Simulation summary

compound, symmetry, system, theory, remark, result
CsVS3, -, "(100) film, about 10 Å thick (on the ordered crystal's own axes), with O for the outermost S", r2SCAN meta-GGA, doubtful, CBM depth below vacuum 3.43 eV
SrCsBr3, "R3c, rhombohedral", "(11-20)-oriented surface, 16.7 Å thin film", r2SCAN meta-GGA, doubtful: it includes the strain energy of another functional's geometry, E_surf 0.23 J/m2
In2Cu9Zr, "R-3m, rhombohedral", "neutral copper-site vacancy (V_Cu) (site 2 of 3), 36-atom cell, chemical potentials of the pure elements", WC, doubtful: it includes the strain energy of another functional's geometry, defect formation energy 1.54 eV
CuAgZr, "P-6m2, hexagonal", -, r2SCAN meta-GGA, -, mean density of states in a window of roughly ±0.4 eV centred on E_F 0.623 states/eV per atom
RuIrCu3Al5, Cm, -, DFT (PBEsol), -, ΔH_f -0.43 eV per atom
AlCu3, "Pmmn, orthorhombic", "magnesium atom occupying an aluminum lattice site (Mg_Al), substitution level 1/8", HSEsol, -, mean density of states in a window of roughly ±0.4 eV centred on E_F 0.249 states/eV per atom
Ni4TiZr3Ge4, "P-43m, cubic", -, HSE06 hybrid DFT, -, "G_VRH 91.08 GPa; Young's modulus (Voigt–Reuss–Hill average) 228.3 GPa; E_mix (ref. TiNiGe and ZrNiGe, both F-43m) 14.93 meV atom⁻¹; polycrystalline Poisson's ratio ν (Hill average) 0.253; speed of sound (longitudinal, polycrystalline) 6.164 km/s; transverse elastic wave velocity in the polycrystal 3.544 km/s"
SnAu2Ti, "P4/mmm, tetragonal", "neutral gold-site vacancy (V_Au), simulation box of 32 atoms", r²SCAN+D3(BJ)+SOC, -, mean density of states in a window of roughly ±0.4 eV centred on E_F 0.674 states/eV per atom